## monoclinic InSbS3 [C2/m, #12]
r2SCAN+rVV10 results
remark: doubtful
DOS within ~0.2 eV of E_F: 0.154 states/eV per atom

## CdBiS2Br [C2/m]
PBE+D3(BJ) results
remark: doubtful: it includes the strain energy of another functional's geometry
enthalpy of formation: -0.72 eV per atom

## 15R-SiC, -1% (0001) biaxial strain
AM05 results
average electron effective mass: 0.35 m_e
observed: unstrained SiC (15R, R3m): electron mass 1 m_e

## C15 Al2Ca
PET-OMAD-S (machine-learned potential) results
bulk elastic modulus: 54 GPa
observed: bulk modulus 47 GPa

## orthorhombic AlGa3B2N6 [Amm2, #38]
rev-vdW-DF2 results
unit cell dimension a: 6.619 Å
b: 2.901 Å
c lattice constant: 15.76 Å
mass density: 3.751 g cm⁻³
average nearest-neighbor distance ⟨d_NN⟩: 1.638 Å
shortest Al nearest-neighbour distance: 1.771 Å

## rhombohedral ZnGeN2 [R3m, #160]
SevenNet-0 (machine-learned potential) results
single-crystal elastic constant C44: 58.18 GPa
Hill-averaged Poisson ratio: 0.314
aggregate compressional wave velocity V_P: 6.503 km s⁻¹
transverse sound velocity v_t of the polycrystalline aggregate: 3.386 km s⁻¹
elastic Debye temperature θ_D: 493.4 K

## tetragonal Ni3PtGe2Si2 [P4mm, #99]
DFT-PBE results
DOS within ~0.2 eV of E_F: 0.325 states/eV per atom

## cubic Rb2SeBr6 [Fm-3m, #225]
HSE06@PBE results
calculated electronic band gap: 2.50 eV

## monoclinic SnSi2O6 [C2, #5]
DFT-r2SCAN results
remark: doubtful: it includes the strain energy of another functional's geometry
enthalpy of formation: -2.53 eV per atom

## RuPd2NiGe2 [P-4m2], +1% biaxial strain in the (001) plane, other dimensions held
DFT-PBE results
DOS within ~0.2 eV of E_F: 0.766 states/eV per atom

## PbBi2TiO6 [R3], -1% biaxial strain in the (0001) plane
MACE-MPA-0+D3(BJ) (machine-learned potential) results
atomic volume: 15.1 Å³/atom

## D03 W3Ta
SevenNet-0 (machine-learned potential) results
enthalpy of formation: -0.21 eV per atom

## cubic Sn [Fm-3m, #225], [111] axis strained uniaxially by -2.4%
DFT-PBEsol results
remark: doubtful: the k-mesh, or the interpolation on it, may be too coarse
unit cell dimension a: 4.742 Å
mass density: 7.402 g cm⁻³
average nearest-neighbor distance ⟨d_NN⟩: 3.312 Å
shortest Sn nearest-neighbour distance: 3.312 Å
distance from Sn to its farthest first-shell neighbor: 3.393 Å
average lateral strain: 1.272 %
observed: unstrained Sn (A5, I41/amd): density 7.3 g/cm³ (298 K)

## trigonal GaBSb2 [P3m1, #156]
PET-OMAD-S (machine-learned potential) results
single-crystal elastic constant C44: 28.22 GPa
Hill-averaged Poisson ratio: 0.276
theoretical Vickers hardness (H_v, empirical model): 5.426 GPa
aggregate compressional wave velocity V_P: 4.428 km s⁻¹
transverse sound velocity v_t of the polycrystalline aggregate: 2.463 km s⁻¹
elastic Debye temperature θ_D: 288.4 K

## orthorhombic NbHf2TiO8 [Cmmm, #65], +0.8% (001) biaxial strain
DFT-PBEsol results
distance from Hf to its farthest first-shell neighbor: 2.096 Å
perpendicular strain ε_⊥ along the (001) normal: -0.566 %

## tetragonal VCuOTe [P4/nmm, #129], -1% (001) biaxial strain
DFT-PBEsol results
unit cell dimension a: 3.553 Å
c lattice constant: 9.485 Å
mass density: 7.158 g cm⁻³
average nearest-neighbor distance ⟨d_NN⟩: 2.299 Å
shortest Te nearest-neighbour distance: 2.663 Å
distance from Te to its farthest first-shell neighbor: 2.663 Å

## rhombohedral LaBiO3 [R3c, #161], pressure: 5 GPa
HSE03 results
calculated electronic band gap: 4.17 eV

## rhombohedral CdSiN2 [R3m, #160]
DFT-PBEsol results
unit cell dimension a: 3.133 Å
c lattice constant: 17.13 Å
mass density: 5.766 g cm⁻³
average nearest-neighbor distance ⟨d_NN⟩: 1.833 Å
shortest Si nearest-neighbour distance: 1.631 Å
distance from Si to its farthest first-shell neighbor: 1.631 Å

## trigonal ZnMgSe2 [P3m1, #156], ε_biax = +1.6% in the (0001) plane, all other strains zero
PET-MAD-S 1.6 (machine-learned potential) results
E(ε) − E(0): 4.640 meV per atom
half-trace of the in-plane stress tensor (compression negative): 1.829 GPa

## B2 LiAu
rVV10 results
remark: without LO-TO splitting
highest Γ-point phonon frequency: 306 1/cm

## alpha-AgF2 [Pbca], +2% biaxial strain in the (001) plane
rev-vdW-DF2 results
DOS within ~0.4 eV of E_F: 0.531 states/eV per atom
E(ε) − E(0): 3.310 meV per atom
half-trace of the in-plane stress tensor (compression negative): 2.174 GPa

## monoclinic Zn3P2O8 [C2/c, #15], [001] axis strained uniaxially by -1.2%
DFT-PBE results
average electron effective mass: 0.44 m_e

## γ-CuI [F-43m]
DFT-HSE06 results
calculated electronic band gap: 2.68 eV
observed: band gap 3.1 eV (zincblende)

## tetragonal SnHf2SiO8 [I-4m2, #119], +3% (001) biaxial strain
DFT-PBEsol results
E(ε) − E(0): 21.87 meV per atom
half-trace of the in-plane stress tensor (compression negative): 9.221 GPa